DFT results

According to r²SCAN, Li₂Cd₂O₃ (C2/m, No. 12) has a shear modulus μ of 40 GPa and a Young's modulus (Y) of 102 GPa.